First-principles data

Task: estimate the CCSD(T)//ωB97X-D3(BJ) result for the unimolecular gas-phase decomposition of TaCl₃(OH) to TaCl₃ + OH (remark: not checked against measurements; a ground state's spin is unsure).
Answer: bond dissociation energy at 0 K 4.83 eV

Q: What does B2GP-PLYP-D3(BJ)//ωB97X-D3(BJ) give for the reaction HfF(OH)₃(g) → Hf(OH)₃(g) + F(g) (remark: not checked against measurements)?
A: The bond dissociation energy at 0 K is 6.92 eV.

Task: estimate the CCSD(T)//ωB97X-D3(BJ) result for the reaction P₂H₄(g) → PH₂PH(g) + H(g) (parent molecule: diphosphane) (remark: not checked against measurements).
Answer: bond dissociation energy at 0 K 3.32 eV

Q: What does B2GP-PLYP-D3(BJ)//ωB97X-D3(BJ) give for the gas-phase dissociation GaOCl → GaCl + O (remark: not checked against measurements)?
A: The bond dissociation energy at 0 K is 3.14 eV.

Task: estimate the B2GP-PLYP-D3(BJ)//ωB97X-D3(BJ) result for the gas-phase dissociation InMe(O2CH) → In(O2CH) + CH3 (remark: not checked against measurements).
Answer: bond dissociation energy at 0 K 0.61 eV

Task: estimate the B2GP-PLYP-D3(BJ)//ωB97X-D3(BJ) result for the gas-phase dissociation SiPhF3 → SiPhF2 + F (remark: not checked against measurements).
Answer: bond dissociation energy at 0 K 6.94 eV

Q: What does B2GP-PLYP-D3(BJ)//ωB97X-D3(BJ) give for the reaction GeCl₃(NCO)(g) → GeCl₂(NCO)(g) + Cl(g) (remark: not checked against measurements)?
A: The bond dissociation energy at 0 K is 3.84 eV.

Q: What does B2GP-PLYP-D3(BJ)//ωB97X-D3(BJ) give for the reaction InBr₂I(g) → InBr₂(g) + I(g) (remark: not checked against measurements)?
A: The bond dissociation energy at 0 K is 2.60 eV.

Q: What does PBE0-D3(BJ)//ωB97X-D3(BJ) give for the gas-phase dissociation Mo(PF3)5 → Mo(PF3)4 + PF3 (remark: not checked against measurements)?
A: The bond dissociation energy at 0 K is 1.75 eV.

Task: estimate the PBE0-D3(BJ)//ωB97X-D3(BJ) result for the reaction InHI₂(g) → InHI(g) + I(g) (remark: not checked against measurements).
Answer: bond dissociation energy at 0 K 2.79 eV

Q: What does ωB97M-V//ωB97X-D3(BJ) give for the gas-phase dissociation RhBr → Rh + Br (remark: not checked against measurements; includes a large, rough spin-orbit shift; a ground state's spin is unsure; an atom's spin-orbit lowering may be too small)?
A: The bond dissociation energy at 0 K is 3.20 eV.

Q: What does ωB97M-V//ωB97X-D3(BJ) give for the gas-phase dissociation Ru(C4H6)(CO)3 → Ru(CO)3 + 1,3-C4H6 (ligand: butadiene) (remark: not checked against measurements)?
A: The bond dissociation energy at 0 K is 2.77 eV.

Q: What does ωB97M-V//ωB97X-D3(BJ) give for the gas-phase dissociation RuF(CO)4 → RuF(CO)3 + CO (remark: not checked against measurements)?
A: The bond dissociation energy at 0 K is 0.83 eV.

Q: What does r²SCAN-D4//ωB97X-D3(BJ) give for the gas-phase dissociation IrH(CO) → Ir(CO) + H (remark: not checked against measurements; includes a large, rough spin-orbit shift)?
A: The bond dissociation energy at 0 K is 2.80 eV.

Task: estimate the r²SCAN-D4//ωB97X-D3(BJ) result for the gas-phase dissociation TiCpH2 → TiH2 + Cp (remark: not checked against measurements).
Answer: bond dissociation energy at 0 K 4.02 eV

Q: What does B2GP-PLYP-D3(BJ)//ωB97X-D3(BJ) give for the gas-phase dissociation Hf(OMe)3(SMe) → Hf(OMe)2(SMe) + OCH3 (remark: not checked against measurements)?
A: The bond dissociation energy at 0 K is 5.29 eV.